DFT results

[LDA] SrRh2B2N (space group I4/mmm), neutral B-on-N antisite, 30-atom cell, from the pure elements (remark: doubtful: it includes the strain energy of another functional's geometry): formation energy E_f = 3.59 eV
[vdW-DF] PtPdIn (space group C2/m, monoclinic), neutral V_{Pt} defect (next to 6 In, 4 Pd and 2 Pt), 36-atom supercell, referenced to the pure elements (remark: doubtful: it includes the strain energy of another functional's geometry): formation energy E_f = 0.73 eV
[r²SCAN] MnS2O6F2 (space group P-3), neutral F vacancy, 33-atom cell, from the pure elements (remark: doubtful: it includes the strain energy of another functional's geometry): formation energy E_f = 3.51 eV
[PBEsol] Sn₃Sb₄ (space group P4̄3m, cubic), neutral V_{Sn} defect, 28-site supercell, μ_Sb at the Sb-rich limit: formation energy E_f = 2.16 eV
[PBEsol] GaAl₅P₃As₃ (space group Pm, monoclinic), neutral V_{Al} defect (site 2 of 5), 24-atom supercell, referenced to the pure elements: formation energy E_f = 3.85 eV
[r²SCAN+rVV10] MgSn3Zn2O6 (space group Cm), neutral Sn vacancy (site 1 of 3), 24-atom cell, from the pure elements: formation energy E_f = 5.24 eV
[MS-PBEl] InAlS₂ (space group Pnma, orthorhombic), neutral V_{S} defect (3-fold site), 32-atom supercell, referenced to the pure elements (remark: doubtful: it includes the strain energy of another functional's geometry): formation energy E_f = 3.52 eV
[r²SCAN] ScZrCoSi₂ (space group C2/m, monoclinic), neutral V_{Zr} defect, 30-atom supercell, referenced to the pure elements: formation energy E_f = 4.11 eV
[r²SCAN] Ca₂Ir₃PdGe₄ (space group P4̄m2, tetragonal), neutral Bᵢ defect, 30-atom supercell, referenced to the pure elements: formation energy E_f = 1.31 eV
[PBEsol] In7AlAs3Sb5 (space group P3m1), neutral Sb vacancy (site 5 of 5), 48-atom cell, from the pure elements (remark: doubtful): formation energy E_f = 1.74 eV
[SevenNet-0+D3(BJ) (machine-learned potential)] TiSiO4 (space group F-43m), neutral Ti-on-Si antisite, 24-atom cell, from the pure elements: formation energy E_f = 0.25 eV
[HSE06] TiNi₃Si₄ (space group Pm, monoclinic), neutral V_{Si} defect (site 3 of 4), 32-atom supercell, referenced to the pure elements (remark: doubtful: it includes the strain energy of another functional's geometry): formation energy E_f = 2.09 eV